r2SCAN run on GdAuSn (space group Pnma) finished: compression modulus = 90 GPa
PBE run on Ti6BiSb (space group R-3) finished: compression modulus = 110 GPa
PBE run on SmMgTl (space group P-62m) finished: compression modulus = 52 GPa
r²SCAN+rVV10 run on EuCN2 (space group Pnma) finished: compression modulus = 58 GPa
r2SCAN run on MgB2C2 (space group Pmma) finished: compression modulus = 171 GPa
r2SCAN run on Au2SnBi (space group P-6m2) finished: compression modulus = 84 GPa
PBE run on Ce2Ti7N11 (space group C2/m) finished: compression modulus = 224 GPa
PBE run on K3Ta3O6(BO3)2 (space group P-62m) finished: compression modulus = 151 GPa
PBE run on HgTiO3 (space group R3c) finished: compression modulus = 120 GPa
r2SCAN run on ZrTaNi2Be2 (space group P-62m) finished: compression modulus = 168 GPa
r²SCAN+rVV10 run on AgBiTe2 (space group P6_3mc) finished: compression modulus = 55 GPa
r2SCAN run on SrPt2Cu3 (space group P6/mmm) finished: compression modulus = 123 GPa
r2SCAN run on LuAuAl (space group Pnma) finished: compression modulus = 111 GPa
r2SCAN run on TiV2C3 (space group I4/mmm) finished: compression modulus = 300 GPa
PBE run on IrVO4 (space group P-42_1m) finished: compression modulus = 239 GPa
r2SCAN run on Al(HF2)F2 (space group R3) finished: compression modulus = 30 GPa
r2SCAN run on Mo9H11 (space group R-3m) finished: compression modulus = 251 GPa
r2SCAN run on CsNaZrSe3 (space group Cmcm) finished: compression modulus = 23 GPa
r2SCAN run on ordered W0.25Mo0.75Si2 (space group P4/mmm) finished: compression modulus = 223 GPa
r2SCAN run on Rh8Hg3Zn3Sn2 (space group Pm-3m) finished: compression modulus = 181 GPa
r2SCAN run on TiWRu8 (space group Amm2), nonmagnetic calculation finished: compression modulus = 303 GPa
r2SCAN run on Mn3SbN (space group P-4m2) finished: compression modulus = 82 GPa
r2SCAN run on Ta2CrOs (space group Fm-3m) finished: compression modulus = 276 GPa
r2SCAN run on HfAl2 (space group P6/mmm) finished: compression modulus = 120 GPa